{"compound": "ordered Zr0.75Ti0.25O2", "space_group": "I-42m, tetragonal", "system": "neutral O vacancy (4-fold site), cell size N_atoms = 24", "method": "GGA-PBEsol", "largest host-atom relaxation distance [Å]": 0.235}
{"compound": "shandite Rh3Sn2S2", "space_group": "R-3m", "method": "GGA-PBEsol", "electronic density of states near the Fermi level (within about 0.4 eV) [states/eV per atom]": 0.450}
{"compound": "nickel orthotellurate", "space_group": "R3, rhombohedral", "system": "Cl at the O position (site 2 of 2), on 1 of 24 sublattice sites", "method": "r2SCAN meta-GGA", "remark": "not the ground state; doubtful: it includes the strain energy of another functional's geometry", "substitution energy E_sub [eV]": 3.25}
{"compound": "Al5TaTi2", "space_group": "P4/mmm, tetragonal", "system": "neutral antisite Al on the Ta sublattice, 32 atoms per supercell, pure elements as reference", "method": "GGA-PBE", "remark": "doubtful: it includes the strain energy of another functional's geometry", "ΔEf [eV]": -0.09}